Na<sub>2</sub>PaI<sub>6</sub> [Pnnm] was studied in r2SCAN+rVV10 (remark: the magnetic order is undecided), where its site magnetic moment (max.) equals 1.04 Bohr magnetons, its μ_0M_s equals 0.03 T and its energy of the lowest non-ferromagnetic order relative to the ferromagnetic state equals 0.0 meV per magnetic atom.
Within r2SCAN+U+rVV10, O3-cobalt dioxide is found to have a site magnetic moment (max.) of 1.04 Bohr magnetons, a μ_0M_s of 0.00 T and an energy of the lowest non-ferromagnetic order relative to the ferromagnetic state of -19 meV per magnetic atom.
Cu4Mg4NiO9 [C2/m] was studied in HSE06, where its site magnetic moment (max.) equals 1.67 Bohr magnetons, its μ_0M_s equals 0.00 T and its energy of the lowest non-ferromagnetic order relative to the ferromagnetic state equals -71 meV per magnetic atom.
Within r2SCAN+U, cubic perovskite LaCuO<sub>3</sub> is found to have a site magnetic moment (max.) of 0.77 Bohr magnetons, a μ_0M_s of 0.00 T and an energy of the lowest non-ferromagnetic order relative to the ferromagnetic state of -137 meV per magnetic atom.
LiV<sub>7</sub>O<sub>16</sub> [Pm] was studied in r2SCAN+U (remark: the magnetic order is undecided), where its site magnetic moment (max.) equals 1.05 Bohr magnetons, its μ_0M_s equals 0.17 T, its magnitude of the spin polarization at the Fermi level equals 100 % and its energy of the lowest non-ferromagnetic order relative to the ferromagnetic state equals 1 meV per magnetic atom.
LiNiN [Pmc2<sub>1</sub>] was studied in r²SCAN, where its site magnetic moment (max.) equals 0.83 Bohr magnetons, its μ_0M_s equals 0.00 T and its energy of the lowest non-ferromagnetic order relative to the ferromagnetic state equals -93 meV per magnetic atom.
TiMnAl [P3m1] was studied in r²SCAN, where its site magnetic moment (max.) equals 3.40 Bohr magnetons, its μ_0M_s equals 0.49 T and its magnitude of the spin polarization at the Fermi level equals 13 %.
Mn<sub>8</sub>Ir<sub>9</sub>Au<sub>5</sub>Al<sub>4</sub> [Amm2] was studied in r²SCAN, where its site magnetic moment (max.) equals 4.10 Bohr magnetons, its μ_0M_s equals 0.00 T, its magnitude of the spin polarization at the Fermi level equals 4 % and its energy of the lowest non-ferromagnetic order relative to the ferromagnetic state equals -51 meV per magnetic atom.
Within r2SCAN+U+rVV10, Cr<sub>18</sub>Si<sub>5</sub>O<sub>33</sub>(CH<sub>3</sub>)<sub>5</sub>(BO<sub>3</sub>) [R3] is found to have a site magnetic moment (max.) of 2.39 Bohr magnetons, a μ_0M_s of 0.00 T and an energy of the lowest non-ferromagnetic order relative to the ferromagnetic state of -84 meV per magnetic atom.
KNa7GdGa5Ge6O24(BH4)2 [P1] was studied in r²SCAN (remark: the magnetic order is undecided), where its site magnetic moment (max.) equals 6.79 Bohr magnetons, its μ_0M_s equals 0.10 T and its energy of the lowest non-ferromagnetic order relative to the ferromagnetic state equals 0.0 meV per magnetic atom.
Within HSE06, Ca<sub>7</sub>Cu<sub>8</sub>ZnO<sub>16</sub> [P-4m2] is found to have a site magnetic moment (max.) of 0.66 Bohr magnetons and a μ_0M_s of 0.00 T.
Zr<sub>2</sub>Mo<sub>3</sub>C<sub>5</sub> [Cmcm] was studied in r²SCAN, where its site magnetic moment (max.) equals 0.61 Bohr magnetons, its μ_0M_s equals 0.00 T, its magnitude of the spin polarization at the Fermi level equals 0.00 % and its energy of the lowest non-ferromagnetic order relative to the ferromagnetic state equals -18 meV per magnetic atom.
Within r²SCAN, CoNi<sub>3</sub>Pt<sub>2</sub> [P2/m] is found to have a site magnetic moment (max.) of 2.12 Bohr magnetons, a μ_0M_s of 0.82 T, a magnitude of the spin polarization at the Fermi level of 59 % and an energy of the lowest non-ferromagnetic order relative to the ferromagnetic state of 16 meV per magnetic atom.
Ba<sub>4</sub>Mn<sub>4</sub>(P<sub>2</sub>NO<sub>6</sub>)(P<sub>2</sub>O<sub>7</sub>)<sub>3</sub> [P1] was studied in r2SCAN+U (remark: the magnetic order is undecided), where its site magnetic moment (max.) equals 4.20 Bohr magnetons and its energy of the lowest non-ferromagnetic order relative to the ferromagnetic state equals -1.3 meV per magnetic atom.
Within r²SCAN, Ni<sub>6</sub>RhCu [Fm-3m] is found to have a site magnetic moment (max.) of 0.78 Bohr magnetons, a μ_0M_s of 0.66 T, a magnitude of the spin polarization at the Fermi level of 68 % and an energy of the lowest non-ferromagnetic order relative to the ferromagnetic state of 42 meV per magnetic atom.
Within r²SCAN, Ni<sub>9</sub>Pt<sub>2</sub>Sb [P-3m1] is found to have a site magnetic moment (max.) of 0.70 Bohr magnetons, a μ_0M_s of 0.49 T, a magnitude of the spin polarization at the Fermi level of 64 % and an energy of the lowest non-ferromagnetic order relative to the ferromagnetic state of 34 meV per magnetic atom.